{"compound": "amorphous SiO2 sandwiched between Mo(110) electrodes with 1.8 additional O atoms/nm²", "system": "Mo atom (bonded to 1 O at 2.36 Å, 8 Mo at 2.52 to 3.05 Å and 1 La at 3.10 Å; bonded to the added La; in the electrode's outer plane) at La on Mo's site (1.6 Å into the amorphous SiO2 from the electrode's outer plane) in a stack", "method": "r²SCAN ΔSCF", "remark": "atoms' shifts narrowly missed their lab check; one small model of the interface; the stack has a lower, rebuilt form; includes a wider rearrangement of the stack; atoms move off their sites", "Fermi-level-referenced Mo 3d5/2 binding energy (calibrated with one measured line) [eV]": 227.57, "E_B(Mo 3d) − mean E_B(Mo 3d, defect-free electrode interior) [eV]": -0.50}
{"compound": "clean Mo(110)", "system": "surface Mo atom (bonded to 10 Mo, and to Cl and Al of the adsorbate; 0.1 Å above the adsorbate-free surface's top heavy atom; one of 2 alike) beside reacted AlMeCl2 (split into CH3Al (on Mo) and 2 × Cl (on Mo)), coverage 0.89 per nm²", "method": "RPBE ΔSCF on r²SCAN+rVV10 geometries", "remark": "its lab check passed, but had no case like this; other products may be lower", "Mo 3d5/2 core-level binding energy relative to E_F (calibrated against one experimental peak) [eV]": 227.68, "Mo 3d5/2 core-level shift with respect to the substrate line [eV]": -0.22}
{"compound": "O-covered Ir(111) (0.25 ML, fcc sites, 2×2)", "system": "Mo atom (in Cl4Mo; bonded to 4 Cl, and to O and 2 Ir of the surface) of reacted MoCl5 (split into Cl4Mo (on Ir and O) and Cl (on Ir)), coverage 0.98 per nm²", "method": "RPBE ΔSCF on r²SCAN+rVV10 geometries", "remark": "its lab check passed, but had no case like this; its calibration, in a metal, may not carry over; other products may be lower; less sure for a transition metal in a compound", "Mo 3d5/2 core-level binding energy relative to E_F (calibrated against one experimental peak) [eV]": 229.26}
{"compound": "bare diamond(100), with symmetric dimers (2×1)", "system": "Mo atom (bonded to 2 O and 2 Cl, and to 2 C of the surface) of intact adsorbed MoO2Cl2, coverage 0.99 per nm²", "method": "r²SCAN ΔSCF on r²SCAN+rVV10 geometries", "remark": "its lab check passed, but had no case like this; partly dissociated, with a bond stretched by over 18%; its calibration, in a metal, may not carry over; less sure, as electrons probably drifted into a level that the hole pulls down; less sure for a transition metal in a compound", "E_B(Mo 3d5/2) (adsorbate-free surface E_vac = 0, calibrated to one experimental line) [eV]": 236.28}
{"compound": "bare θ-TaN(0001), ending in Ta", "system": "Mo atom (in C6MoO6; bonded to 6 C, and to 2 Ta of the surface) of reacted Mo(CO)6 (split into C5MoO5 (on Ta) and CO (on Ta)), coverage 1.12 per nm²", "method": "r²SCAN ΔSCF on r²SCAN+rVV10 geometries", "remark": "its lab check passed, but had no case like this; the surface is metastable, as it has a lower form; its calibration, in a metal, may not carry over; other products may be lower; less sure for a transition metal in a compound", "Mo 3d5/2 core-level binding energy relative to E_F (calibrated against one experimental peak) [eV]": 228.00}
{"compound": "monoclinic HfO2(001) hydroxylated to 7.6 bridged OH groups/nm²", "system": "Mo atom (bonded to 6 F, and to O of the surface) of intact adsorbed MoF6, coverage 0.95 per nm²", "method": "HSE06 ΔSCF on r²SCAN+rVV10 geometries", "remark": "its lab check passed, but had no case like this; its calibration, in a metal, may not carry over; at best metastable, as a reacted form is lower; less sure, as electrons probably drifted into a level that the hole pulls down; functionals disagree widely; less sure for a transition metal in a compound", "E_B(Mo 3d5/2) (adsorbate-free surface E_vac = 0, calibrated to one experimental line) [eV]": 241.00}
{"compound": "0.5 ML O(3-fold hollow)/W(110)-(2×1)", "system": "Mo atom (in F5Mo; bonded to 5 F, and to O of the surface) of reacted MoF6 (split into F5Mo (on O and W) and F (on W)), coverage 0.88 per nm²", "method": "r²SCAN ΔSCF on r²SCAN+rVV10 geometries", "remark": "its lab check passed, but had no case like this; its calibration, in a metal, may not carry over; other products may be lower; less sure for a transition metal in a compound", "Mo 3d5/2 core-level binding energy relative to E_F (calibrated against one experimental peak) [eV]": 230.49}